Simulation summary

Calculations on Ba2RuH6 in Fm-3m with RPA@r²SCAN yield a formation energy from the elements of -0.59 eV/atom.
With LDA, we obtain for Sr2Au2ZnSi5 in Amm2 a formation energy from the elements of -0.44 eV/atom.
Calculations on GaAl3N2P2 in P3m1 with WC yield a formation energy from the elements of -0.52 eV/atom.
Calculations on Cd2Hg5Te7 in R3m with rMS-RPBEl (remark: doubtful: it includes the strain energy of another functional's geometry) yield a formation energy from the elements of -0.28 eV/atom.
With PBEsol, we obtain for Li3BrICl in Cc a formation energy from the elements of -1.62 eV/atom.
Calculations on K2In2SiGe3O12 in P1 with LDA (remark: doubtful: it includes the strain energy of another functional's geometry) yield a formation energy from the elements of -2.23 eV/atom.
With MACE-MPA-0 (machine-learned potential), we obtain for Y2Au2Ga in Cmmm a formation energy from the elements of -0.75 eV/atom.
Calculations on In2Ga2AsP3 in Pm with HSE06 yield a formation energy from the elements of -0.40 eV/atom.
Calculations on NaLi2O9 in Imm2 with HSE06 yield a formation energy from the elements of -0.41 eV/atom.
Calculations on PdNi4AlP in P4/mmm with PBEsol yield a formation energy from the elements of -0.61 eV/atom.
Calculations on NbCo3Si4 in R3 with PBEsol yield a formation energy from the elements of -0.46 eV/atom.
With PBEsol, we obtain for Zn2SnGeSb4 in I-4 a formation energy from the elements of 0.01 eV/atom.
With MACE-MPA-0 (machine-learned potential), we obtain for SnIn2S2Te2 in R3m (remark: doubtful: it includes the strain energy of another functional's geometry) a formation energy from the elements of -0.34 eV/atom.
Calculations on CoPt2Fe2 in I4mm with HSE06 yield a formation energy from the elements of -0.47 eV/atom.
Calculations on α2-Ti3Ga with MACE-MPA-0 (machine-learned potential) yield a formation energy from the elements of -0.33 eV/atom.
With SevenNet-l3i5 (machine-learned potential), we obtain for perovskite yttrium scandate a formation energy from the elements of -3.53 eV/atom.
With PET-OMat-S (machine-learned potential), we obtain for Zn2Hg2SeS2Te in Pm a formation energy from the elements of -0.36 eV/atom.
Calculations on ZnCd5Te6 in P31m with AM05 yield a formation energy from the elements of -0.33 eV/atom.
Calculations on HfSe2 (hafnium diselenide) in P2_1/c with MACE-MPA-0 (machine-learned potential) yield a formation energy from the elements of -1.17 eV/atom.
Calculations on SrPt2SiAl in I-4m2 with rev-vdW-DF2 yield a formation energy from the elements of -0.93 eV/atom.
Calculations on BaSrScSbO6 in Cm with MACE-MPA-0+D3(BJ) (machine-learned potential) yield a formation energy from the elements of -2.95 eV/atom.
With vdW-DF3-opt1, we obtain for TiPdAl in P63/mmc a formation energy from the elements of -0.69 eV/atom.
With r²SCAN+rVV10, we obtain for MgZn4S4Te in R3m a formation energy from the elements of -1.01 eV/atom.
Calculations on Ti4C3N in Pm-3m with PBEsol yield a formation energy from the elements of -1.21 eV/atom.
With PBEsol, we obtain for Y2Pt3PdAl2 in P3m1 a formation energy from the elements of -1.12 eV/atom.
Calculations on AlSiTe3 in P-31m with r²SCAN+rVV10 yield a formation energy from the elements of -0.33 eV/atom.
With PBEsol, we obtain for LaPt2Ga in R-3m a formation energy from the elements of -0.96 eV/atom.
With SOGGA, we obtain for TiTa2Ru in Immm a formation energy from the elements of -0.32 eV/atom.
With r2SCAN, we obtain for AgAlC4P2N2 in Cmm2 a formation energy from the elements of 0.57 eV/atom.
Calculations on MgGa2 in Fd-3m with r2SCAN yield a formation energy from the elements of -0.04 eV/atom. Experimentally, MgGa2 (phase not stated) has a formation enthalpy of -34.2 kJ/mol (referred to solid Mg and solid Ga).
Calculations on MgSn4Se5 in R-3m with SCAN+rVV10 yield a formation energy from the elements of -0.55 eV/atom.
Calculations on Al6P3As2Sb in P3m1 with LAK (remark: doubtful: it includes the strain energy of another functional's geometry) yield a formation energy from the elements of -0.55 eV/atom.